DFT results

Formula; Space group; System; Functional; Result
cubic Mg26MnSe27; F-43m, cubic; -; HSE06; "calculated widest gap in the density of states around E_F 3.372 eV; calculated energy separation between the highest filled and lowest empty states 3.372 eV; maximum site-projected spin moment 4.563 μ_B"
tetragonal HfTi5N6; P4/mmm, tetragonal; -; optB88-vdW; D(E) averaged from about 0.4 eV below to about 0.4 eV above E_F 0.418 states/eV per atom
monoclinic CuBSSe; Cc, monoclinic; -; r²SCAN+SOC; hole conductivity effective mass (directional harmonic mean) 0.424 m0
trigonal Pd4Cu3Al2; P-3m1, trigonal; (10-11) slab, 9.9 Å slab; PET-OMat-S (machine-learned potential); γ_surf 1.70 J m⁻²